DFT results

B3LYP predicts that the point defect Au<sub>Ru</sub> in tetragonal Al2 Ru1 (I4/mmm, No. 139) (on 1 of 9 sublattice sites) has a calculated energy gap between occupied and unoccupied states of 0.000 eV.

revPBE+D3(BJ) predicts that triclinic Bi1 Sb3 Se2 Te4 (P1, No. 1) (remark: doubtful: the k-points may have missed a band edge, or a crossing of bands) has a calculated energy gap between occupied and unoccupied states of 0.143 eV.

PBE+D3(BJ) gives the neutral point defect F<sub>i</sub> in hexagonal Mo1 O4 W1 (P-6m2, No. 187) (24-atom host supercell) a calculated energy gap between occupied and unoccupied states of 0.000 eV.

PBEsol+D3(BJ) gives the neutral point defect P<sub>In</sub> (site 1 of 4) in monoclinic As2 Ga1 In4 P3 (Cm, No. 8) (30-atom host supercell) a calculated energy gap between occupied and unoccupied states of 0.000 eV.

PBE+D3(BJ) predicts that a neutral In vacancy in InGaS2 (P63mc) (under +1.5% of biaxial strain in the (0001) plane, 32-atom cell) (remark: doubtful: the moment doesn't fit the electron count, so bands are partly filled on this k-mesh) has a calculated energy gap between occupied and unoccupied states of 0.000 eV.

DFT (LDA) predicts that a substitutional vanadium impurity at the Zr site in trigonal S3 Se1 Ti1 Zr1 (P3m1, No. 156) (on 1 of 4 sublattice sites) (remark: doubtful: the moment doesn't fit the electron count, so bands are partly filled on this k-mesh) has a calculated energy gap between occupied and unoccupied states of 0.000 eV.

DFT (LDA) gives a neutral W vacancy (site 1 of 2) in W3MoS8 (P-6m2) (36-atom cell) a calculated energy gap between occupied and unoccupied states of 0.125 eV.

DFT (r2SCAN) gives the point defect Ag<sub>Zn</sub> (site 1 of 2) in tetragonal O3 Pb2 Zn1 (P4mm, No. 99) (on 1 of 4 sublattice sites) a calculated energy gap between occupied and unoccupied states of 0.000 eV.